Simulation summary

Crystal; Symmetry; System; Theory; Remark; Result
BaH2O7Br2; C2/c, No. 15; neutral interstitial O, 24-atom supercell, elemental reference states; r²SCAN+D3(BJ); -; formation energy E_f 1.04 eV
Cr2In4SeS7; Cm; -; DFT (PBEsol); -; cell volume per atom 21.5 A^3/atom
γ-nickel orthosilicate; -; Sn dopant on a Ni site, substituted fraction x = 1/8; DFT (PBEsol); -; "calculated maximum gap around the Fermi energy 0.513 eV; calculated energy of the lowest unoccupied state relative to the highest occupied state 0.000 eV"
MgSc5N6 (010); C2/m, No. 12; thickness t = 4.7 Å; DFT (PBEsol); -; DOS near E_F (about ±0.2 eV) 0.514 states/eV per atom
Ga7N2P2As3; P1, No. 1; S dopant on a N site (site 2 of 2), substituted fraction x = 1/4; AM05; doubtful: it includes the strain energy of another functional's geometry; energy of substitution -0.83 eV
YFe2BSi; I4mm, No. 107; -; HSE06 hybrid DFT; -; "DOS near E_F (about ±0.4 eV) 0.412 states/eV per atom; spin polarization near the Fermi level -16.75 %; largest local spin magnetic moment μ_spin 2.990 μ_B"
CoGa2Al6 (001); Immm, No. 71; thickness t = 18.7 Å; r²SCAN+rVV10; -; calculated VBM–CBM gap 0.00 eV
CoPt2Ge4; C2/m, No. 12; -; HSE06 hybrid DFT; -; DOS near E_F (about ±0.2 eV) 0.239 states/eV per atom
RuPtNi2 (110); P4/mmm, No. 123; thickness t = 5.6 Å; DFT-LDA; doubtful; DOS near E_F (about ±0.2 eV) 1.558 states/eV per atom
iridium tetrafluoride (100); Fdd2, No. 43; thickness t = 9.4 Å; HISS; -; calculated VBM–CBM gap 1.06 eV
Cu2Al5; -; thin (101)-oriented layer, t ≈ 8 Å, outermost Cu atoms replaced with Co; HSE06 hybrid DFT; doubtful: the result may owe much to the strain of another method's geometry; vacuum work function 4.07 eV
NiCu6Zn; P4/mmm, No. 123; neutral Ni-on-Zn antisite, 32-atom supercell, elemental reference states; r2SCAN meta-GGA; -; formation energy E_f 0.35 eV
CaLaAgTe3; P21/m; (010) surface, 8.7 Å film; HSE06 hybrid DFT; doubtful: it includes the strain energy of another functional's geometry; E_surf 0.66 J m⁻²
Hf2ZrS4Se2; C2, No. 5; 2D slab, N = 3 layers; HSE06+D3; -; calculated VBM–CBM gap 1.64 eV
Rh3Ga4; R-3m, No. 166; Au dopant on a Rh site (14-fold site), substituted fraction x = 1/12; DFT (PBEsol); -; DOS near E_F (about ±0.4 eV) 0.396 states/eV per atom
Y3Sc7 (010); C2/m, No. 12; thickness t = 9.4 Å; BEEF-vdW; -; vacuum work function 2.99 eV